formula	symmetry	system	functional	remark	result
InGaZnO4 (R3m) doped with tin to 4.9×10²⁰ atoms/cm³ (4% of the indium sites)	-	non-SOC calculation, crystal with distinct Ga and Zn layers, ordered array of charge-neutral dopants, undoped lattice constants from r2SCAN	DFT (r2SCAN)	the same calculation in HSE06 missed its lab check	calculated change in Eg on adding as many electrons to the undoped host in jellium -0.001 eV; absorption-edge blueshift for the pristine host with as many added electrons and a uniform compensating background 0.795 eV; optical effective mass of the undoped host with the same number of electrons added in a jellium background 0.354 mₑ; unscreened ħω_p (undoped host, same electron count, jellium background) 1.38 eV
gas-phase ion-pair formation e⁻ + SiMeI2 → SiI2⁻ + CH3⁺ + e⁻	-	-	ωB97M-V//ωB97X-D3(BJ)	not checked against measurements	reaction threshold energy from thermochemistry at 0 K 10.07 eV
bare RuAl(110)	-	surface Ru atom (bonded to 6 Al and 4 Ru, and to Cl of the adsorbate; level with the adsorbate-free surface's top heavy atom; one of 2 alike) beside reacted ClF3 (split into Cl (on Al and Ru), F (on Al and Ru) and 2 × F (on Al)), coverage 1.00 per nm²	PBEsol ΔSCF on r²SCAN+rVV10 geometries	its lab check passed, but had no case like this; its calibration, in a metal, may not carry over; other products may be lower	binding energy Eb of the ruthenium 3d5/2 level with respect to the Fermi energy after calibration to one experimental line 278.57 eV
wurtzite ZnO with 16.7% Mg on the cation sublattice	-	(0001) film, in-plane biaxial strain +1%, a single quasi-random Zn40Mg8O48 configuration	r²SCAN+rVV10	not checked against measurements	ε⊥(0) relative to c at fixed strain 8.07; static k value along c at fixed strain 9.09
bare Rh(111)	-	surface Rh atom (bonded to 9 Rh, and to P of the adsorbate; level with the adsorbate-free surface's top heavy atom; one of 2 alike) beside reacted PCl3 (split into P (on Rh) and 3 × Cl (on Rh)), coverage 1.01 per nm²	RPBE ΔSCF on r²SCAN+rVV10 geometries	its lab check passed, but had no case like this; other products may be lower	binding energy Eb of the rhodium 3d5/2 level with respect to the Fermi energy after calibration to one experimental line 307.04 eV; Rh 3d5/2 chemical shift referenced to the substrate's own Rh 3d5/2 line -0.18 eV
Ga on Hf's site near the interface of amorphous HfO2 on amorphous InGaZn4O7	-	3.8 Å into the amorphous HfO2 from interface 1, at a site bonded to 7 O	hybrid DFT (HSE06)	one site in one model; this method missed its lab check	isotropic O-17 hyperfine coupling constant of the atom with the largest spin density, charge state 0 -54.9 MHz
gas-phase ion-pair formation e⁻ + Ru(allyl)(CO) → Ru(allyl)⁻ + CO⁺ + e⁻	-	-	B2GP-PLYP-D3(BJ)//ωB97X-D3(BJ)	not checked against measurements; a ground state's spin is unsure; lacks the spin-orbit correction	reaction threshold energy from thermochemistry at 0 K 16.00 eV
wurtzite AlN	P63mc	Mo on Al's site, charge +1, 2 unpaired electrons	PBEsol (partly with r²SCAN force constants) + T-matrix	not checked against measurements; the defect's scattering is probably a little low; a weak resonance can come from the cell's size; leaves out scattering by the defect's spin or reorientation	resonant frequency of phonon–defect scattering 3.0 THz
amorphous Si3N4 with surface densities of 4.3 NH2 and 4.3 NH per nm²	-	reaction NMe3 → C3H9N* (in which the surface's N-Si bond parts; NMe3 = trimethylamine), 1.16 nm² of surface per supercell	optB88-vdW//r²SCAN+rVV10	r2SCAN+rVV10 missed its lab check on barriers; its edge-sharing tetrahedra may be unusually reactive; one patch of a glass that a learned potential made; the slab has a lower form	activation barrier relative to the adsorbed state 1.24 eV; transition-state energy relative to the separated reactants 0.59 eV
alpha-calcium fluoride	-	O_F defect, ground-state configuration in each charge state	DFT (r2SCAN)	not checked against measurements	triply degenerate eigenvalue of the elastic dipole tensor (q = -1, EF = Ev, > 0 for dilatation of the crystal) 3.1 eV
Zn interstitial in a-Ta2O5	-	electron chemical potential at midgap	DD-PBE0 on r²SCAN geometries	not checked against measurements; a learned potential made the glass	minimum-energy charge state q 2 e
MgAl2O4 spinel	Fd-3m	La on Mg's site	DFT (r2SCAN)	-	lanthanum Bader net charge at a total defect charge of +1 2.11 e